{"formula": "gas-phase reaction InMe2(nBu) → InHMe2 + C4H8", "case": "C4H8: 1-butene", "xc": "transition-state theory on ωB97M-V//PBE0-D3(BJ)", "remark": "not checked against measurements", "lg(k∞/s⁻¹) at T = 200 °C": -3.7, "lg(k∞/s⁻¹) at T = 300 °C": -0.8, "lg(k∞/s⁻¹) at T = 400 °C": 1.2}
{"formula": "atomic S adsorbed on fluorinated monoclinic HfO2(-111), with 18.3 F per nm²", "case": "coverage 0.76 per nm²", "xc": "rev-vdW-DF2//r2SCAN+rVV10", "remark": "not checked against measurements; the surface is metastable, as it has a lower form; a bond of the surface opens", "electronic adsorption energy ΔE_ads, exothermic negative [eV]": -1.45}
{"formula": "GaAs", "sg": "F4̄3m, No. 216", "case": "γ-line for a rigid shift of 1/6[112̄] on the (111) plane, in the glide set, under 2% compressive biaxial strain in the plane", "xc": "r2SCAN", "magnitude of the slip displacement vector [Å]": 2.268}
{"formula": "SrTiO₃–LaAlO₃ perovskite superlattice with (110) orientation", "case": "1 and 1 cation planes in turn, stress-free, space group Pmma", "xc": "r2SCAN+rVV10", "remark": "not checked against measurements", "mean distance between strontium and its coordinating neighbours [Å]": 2.708, "shortest nearest-neighbour bond length at Sr sites [Å]": 2.546, "ECoN(Sr)": 11.3, "max. Sr displacement from ideal site [Å]": 0.02, "mean distance between lanthanum and its coordinating neighbours [Å]": 2.665, "shortest nearest-neighbour bond length at La sites [Å]": 2.461}
{"formula": "β-Si₃N₄ (0001) facet functionalized with NH₂ at 6.0/nm² and NH at 6.0/nm²", "case": "C atom (in C5H5Mg; bonded to H, 2 C and Mg; one of 2 alike) of the adsorbed product of the step N-H* + MgCp2 → N-Mg(C5H5)* + CpH, coverage 0.67 per nm²", "xc": "r2SCAN ΔSCF on r2SCAN+rVV10 geometries", "remark": "its lab check passed, but had no case like this; the product may have lower forms", "C 1s binding energy (referenced to the vacuum level of the adsorbate-free surface, calibrated to one measured line) [eV]": 287.74}
{"formula": "amorphous Ga-Zn mixed oxide with a molar Ga-to-Zn ratio of 1:2", "case": "O atom (neighbours Ga at 1.85 Å (which has 4 O), Zn at 1.97 Å (3 O), Zn at 2.06 Å (3 O), Zn at 2.09 Å (5 O); 2.75 Å from the defect) at an O vacancy (charge 0; the missing O was bonded to 1 Ga and 2 Zn; nearest metals Ga at 1.5 Å, Zn at 1.6 Å, Zn at 2.0 Å, Ga at 3.1 Å and Zn at 3.6 Å)", "xc": "LAK on r2SCAN geometries", "remark": "such values missed their lab check; a learned potential made the glass; the sign means little, as η is near 1", "¹⁷O quadrupolar coupling constant C_Q [MHz]": 2.58, "η (EFG)": 0.92}
{"formula": "tetragonal (P42/nmc) HfO2 with In on 6.25% of the cation sites and compensating vacancies on 1.56% of the O sites", "case": "stress-free, one quasi-random Hf30In2O63 cell", "xc": "r2SCAN", "remark": "not checked against measurements; the tetragonal cell is distorted, and is tetragonal only on average", "min(apc, bpc, cpc) [Å]": 5.069, "intermediate axis length of the pseudocubic unit cell [Å]": 5.093, "longest pseudocubic lattice parameter [Å]": 5.202}
{"formula": "Si(CH₃)₃ adsorbed on the Pt(111) surface", "xc": "RPBE//rev-vdW-DF2", "remark": "the same calculation in rev-vdW-DF2 missed its lab check", "energy of formation from CH₄(g), SiH₄(g) and H₂(g) [eV]": 0.42}
{"formula": "the reaction dmbd* + O* → CH3C(CH)C(CH2)CH3* + OH* on Ru(10-11)", "case": "dmbd: 2,3-dimethylbutadiene", "xc": "RPBE//rev-vdW-DF2", "remark": "not checked against measurements", "ΔE of reaction with adsorbates at infinite separation [eV]": 0.36}
{"formula": "amorphous multicomponent oxide with In, Ga and Zn cations in a mole ratio of 1:1:4", "case": "O atom (bonded to 1 In and 3 Zn; 3.34 Å from the defect) at an O vacancy holding one H (charge -1; as H on metal; the missing O was bonded to 4 Zn; nearest metals Zn at 1.5 Å, Zn at 1.7 Å, In at 2.1 Å, Zn at 2.7 Å and Zn at 3.3 Å)", "xc": "r2SCAN", "remark": "such values missed their lab check; a learned potential made the glass; it may ionize in a larger cell; metals trap two of the electrons, and in HSE06 such forms are almost never as stable as charge +1", "¹⁷O quadrupolar coupling constant C_Q [MHz]": 2.94, "η (EFG)": 0.62}
{"formula": "rutile TiO₂ supercell (8 formula units) with 1 Sn substituting for Ti", "case": "(110) film clamped to the lattice of MoO2, space group Cm, the ideal rutile cell's axes a ≤ b, single domain at 0 K and fixed strain", "xc": "PBEsol", "remark": "the same calculation in r2SCAN+rVV10 missed its lab check; the cell is polar, so this may be a frozen ferroelectric's response; undoped rutile TiO2 comes out much too soft", "out-of-plane εr between E = −1 and +1 MV/cm": 89.8, "out-of-plane induced polarization at 1 MV/cm [μC/cm²]": 7.86, "energy stored per unit volume at a through-thickness field of 1 MV/cm [J/cm³]": 3.74}
{"formula": "gas-phase dissociative electron attachment e⁻ + GaEtCl2 → GaEtCl + Cl⁻", "xc": "CCSD(T)//ωB97X-D3(BJ)", "remark": "not checked against measurements", "0 K thermochemical threshold energy [eV]": 0.87}